Calculated properties

formula	symmetry	case	theory	remark	result
IrSi	Pnma	interstitial Nb	DFT-r2SCAN	not checked against measurements; it pushes an atom of Ir off its site	solution energy (against bulk Nb) 2.14 eV
Al3 Ga1 P4	P-43m	substitutional Re impurity at the Al site, an ordered alloy	r2SCAN with HSE06 band edges	spin-orbit coupling matters here, and is left out; less sure for a partly filled d or f shell	transition level above valence band (+2/+1) 0.33 eV; transition level below conduction band (+2/+1) 1.98 eV; transition level above valence band (+1/0) 0.94 eV; transition level below conduction band (+1/0) 1.36 eV; transition level above valence band (0/-1) 2.15 eV; transition level below conduction band (0/-1) 0.16 eV
zinc-blende GeSi	-	substitutional Ca impurity at the Ge site	r2SCAN with HSE06 band edges	not converged with the cell's size; a charge may not be stable	transition level above valence band (+1/0) 0.21 eV; transition level below conduction band (+1/0) 0.88 eV; transition level above valence band (0/-1) 0.40 eV; transition level below conduction band (0/-1) 0.69 eV
single Hf adatom on the Ir(100) surface	-	-	RPBE	the same calculation in r2SCAN+rVV10 missed its lab check on barriers	hopping diffusion barrier in the easiest direction 1.186 eV; barrier for exchange with a surface atom 1.456 eV
reaction RuCp2(g) + CH3CH(CH3)OH(g) → Ru(s) + 2 CpH(g) + CH3C(CH2)OH(g)	-	-	RPBE//rev-vdW-DF2	this method missed its lab check, putting depositions too far uphill	reaction free energy with each gas at 1 bar (200 °C) 0.11 eV; reaction free energy with each gas at 1 bar (300 °C) -0.09 eV
bare, unpassivated (-111) surface of the monoclinic polymorph of ZrO2	-	Zn atom (bonded to 2 C, and to 2 O of the surface) of intact adsorbed ZnEt2, coverage 0.75 per nm²	r2SCAN+rVV10	-	shortest bond length Zn-C 1.99 Å; longest bond length Zn-C 2.03 Å; shortest bond length Zn-O (to the surface) 2.09 Å; longest bond length Zn-O (to the surface) 2.24 Å; height above the adsorbate-free surface's top heavy atom 1.2 Å
AlH3(N(CH3)3) adsorbed on Al/Cu-terminated θ-CuAl2(101)	-	-	detailed balance with unit sticking on rev-vdW-DF2	this method missed its lab check on binding energies; a bond is so stretched that an adsorbate may be little more than its pieces	log10 of the desorption rate constant in s⁻¹ (200 °C) 5.3; log10 of the desorption rate constant in s⁻¹ (300 °C) 7.4; log10 of the desorption rate constant in s⁻¹ (400 °C) 8.8
(111) surface of TiN with a full NH overlayer where the next nitrogen layer would lie	-	I atom (in I3Ti; bonded to Ti; accepting an H bond from N; one of 3 alike) of the adsorbed product of the step N-H* + TiI4 → N-TiI3* + HI, coverage 1.08 per nm²	RPBE ΔSCF on r2SCAN+rVV10 geometries	not checked against measurements; an idealized termination; the product may have lower forms	core-level I 3d5/2 binding-energy shift (relative to I bonded to Ti in gaseous titanium tetraiodide, after adding the adsorbate-free surface's work function) -5.07 eV
fluorinated rutile GeO2(110), with 5.6 terminal F and 5.6 bridging F per nm², after replacing 0.9 O per nm² by 2 F each	-	1.07 nm² cell	r2SCAN+rVV10	a rebuilt layer, which a real surface needn't reach; sensitive to the slab's thickness	number of broken back bonds in the cell 3
reaction Ti(CH3)Cl3* → Ti(CH2)Cl3* + H* on Al-terminated γ-TiAl(110) precovered with 8.8 CH3 per nm²	-	1.37 nm² cell	optB88-vdW//rev-vdW-DF2	the same calculation in rev-vdW-DF2 missed its lab check on clean surfaces' barriers; the layer has a lower arrangement that the search missed; the surface itself rearranges; the search may have missed a lower arrangement of the layer; may include a further rebuilding of the surface; the layer is metastable; any barrier to entering the layer is left out; only an estimate, as no saddle converged	energy of the transition state relative to the gas-phase reactant 0.31 eV
amorphous Ga-Zn oxide (Ga:Zn = 1:1)	-	O atom (bonded to 2 Ga and 2 Zn; 2.43 Å from the defect) at an O vacancy (charge +2; the missing O was bonded to 4 Zn; nearest metals Zn at 2.3 Å, Zn at 2.5 Å, Zn at 2.7 Å, Zn at 2.7 Å and Ga at 3.3 Å)	HSE06 on r2SCAN geometries	such values missed their lab check; a learned potential made the glass	quadrupole coupling C_Q of ¹⁷O 3.03 MHz
gaseous W(CO)5(PMe3)	-	name: pentacarbonyl(trimethylphosphine)tungsten	G0W0@ωB97X-D3(BJ)//ωB97X-D3(BJ)	not checked against measurements	binding energy of occupied level 19 (counted from the highest, with levels of like energy grouped) 18.4 eV; binding energy of occupied level 20 (counted from the highest, with levels of like energy grouped) 18.9 eV; binding energy of occupied level 21 (counted from the highest, with levels of like energy grouped) 23.1 eV; binding energy of occupied level 22 (counted from the highest, with levels of like energy grouped) 25.0 eV; binding energy of occupied level 23 (counted from the highest, with levels of like energy grouped) 34.0 eV
substitutional Ga on the As site near the interface of Al2O3 on In0.5Ga0.5As(110)	-	9.1 Å into the In0.5Ga0.5As from interface 2, the lower (110) face of In0.5Ga0.5As against Al2O3, at a site bonded to 2 Ga + 2 In	DFT-r2SCAN	one site in one model; one charge is only metastable; the same calculation in HSE06 missed its lab check	transition level above valence band of In0.5Ga0.5As (+1/0) -0.19 eV; transition level above valence band of In0.5Ga0.5As (-1/-2) 0.42 eV
fluorinated monoclinic HfO2(-111) with a surface F density of 18.3 × 10¹⁴ cm⁻²	-	surface Hf atom (bonded to 5 F and 2 O, and to Cl of the adsorbate; 1.0 Å below the adsorbate-free surface's top heavy atom) beside intact adsorbed TaCl5, coverage 0.76 per nm²	HSE06 ΔSCF on r2SCAN+rVV10 geometries	its lab check passed, but had no case like this; the surface is metastable, as it has a lower form; partly dissociated, with a bond stretched by over 18%; a bond of the surface opens; less sure, as electrons probably drifted into a level that the hole pulls down; less sure for a transition metal in a compound	core-level Hf 4f7/2 binding-energy shift (relative to the substrate's own line) 2.01 eV
GaP (F-43m) with 6.25% of the P atoms replaced by Si (1.5×10²¹ cm⁻³)	-	periodic array of neutral dopants, at the undoped r2SCAN lattice, no spin-orbit coupling	TASK on r2SCAN geometries	not checked against measurements	energy of the conduction valley at L relative to the band edge (undoped host) 0.239 eV; change on doping in the energy of the conduction valley at L relative to the band edge 0.005 eV; energy of the conduction valley at Γ relative to the band edge (undoped host) 0.808 eV; change on doping in the energy of the conduction valley at Γ relative to the band edge 0.082 eV
a free-standing (001) film of 3 cation layers cut from polar orthorhombic (Pca21) Hf0.5Zr0.5O2	-	polar axis c, Hf and Zr in alternate planes, 1×2 cell, with 1 × (O²⁻ added on the positive face and O²⁻ taken off on the negative face) per 53 Å² cell	r2SCAN+rVV10	not checked against measurements; it may have no barrier to the lower form; only metastable	polar displacement in the film's middle as a share of the bulk's (along the bulk's direction) 111 %; polar displacement of the cations relative to the anions in the film's middle (in-plane magnitude) 0.113 Å; polar displacement of the cations relative to the anions in the film's middle (toward the positive face) 0.322 Å
bilayer of PtSSe (Se-Pt-S from the bottom) on PtSSe (S-Pt-Se from the bottom) in AbC AbC stacking	-	sites lettered from the bottom, anions in capitals	DFT (LDA)	not checked against measurements	interlayer spacing between the facing atomic planes 2.524 Å; interlayer shear mode of rigid layers 30.0 cm-1; interlayer breathing mode of rigid layers 27.5 cm-1
periodic bulk crystal of CuBr	F-43m	etch reaction CuBr(s) + 2 PMe3(g) → CuBr(PMe3)2(g)	rev-vdW-DF2//r2SCAN+rVV10	only r2SCAN+rVV10 has a lab check's verdict	overall reaction energy per atom removed -0.93 eV
zinc-blende GaAs	F-43m	substitutional Zr impurity at the Ga site, charge 0, spin 1/2, about D2 symmetry, nucleus: Zr with 4 As at 2.61 Å, part of the defect and with the most spin	DD-PBE0 on HSE06 geometries	not checked against measurements	quadrupole coupling eQVzz/h of ⁹¹Zr -27.2 MHz
clean Rh(111)	-	F atom (in F5W; bonded to W; F-W 1.89 Å) of the adsorbed product of the step WF6 → WF5* + F*, coverage 1.01 per nm²	r2SCAN ΔSCF on r2SCAN+rVV10 geometries	not checked against measurements; the product may have lower forms	initial-state part of the F 1s shift (relative to F bonded to W in gaseous WF6, after adding the adsorbate-free surface's work function) -2.33 eV
(110) facet of MgF2	-	ligand transfer F* + In(CH3)3 → CH3* + InF(CH3)2, which hands CH3 to a top Mg atom (originally bonded to 5 F), 1.58 nm² cell	HSE06-D3(BJ)//r2SCAN+rVV10	r2SCAN+rVV10 missed its lab check on barriers; a higher saddle may lie on the way; no saddle was found; the ligand ends on another atom	overall barrier (largest rise from any state to a later one, desorption included) 2.85 eV
SiO2(101) (α-cristobalite, 4.9 single silanols/nm²)	-	band of the torsion of CH3 bonded to N (mixed with the skeletal bend at Hf bonded to three N and two O; skeletal bend at N bonded to two C and Hf; one mode per cell) at the reacting site after the step O-H* + HfCp(NMe2)3 → O-Hf(NMe2)3* + CpH, 1.6 nm² cell	r2SCAN+rVV10	such values missed their lab check in r2SCAN+rVV10; the product may have lower forms; less sure, as it couples to atoms that were held	harmonic wavenumber 301 cm-1; harmonic wavenumber with D in place of H 254 cm-1
lone tantalum (Ta) atom on free-standing pristine monolayer 1H-WSe2, lattice stretched 6% in both in-plane directions	-	where it lands	r2SCAN+rVV10	-	Bader charge of Ta 0.84 e; shortest Ta-Se distance 2.60 Å; shortest Ta-W distance 3.01 Å
single Cu adatom on the Nb(100) surface	-	-	transition-state theory on r2SCAN+rVV10	this method missed its lab check on barriers; the prefactor is assumed, and may be tenfold off	rate per path of exchange with a surface atom (25 °C) 2.3e-05 s⁻¹; rate per path of exchange with a surface atom (100 °C) 0.063 s⁻¹; rate per path of exchange with a surface atom (250 °C) 520 s⁻¹; rate per path of exchange with a surface atom (400 °C) 77000 s⁻¹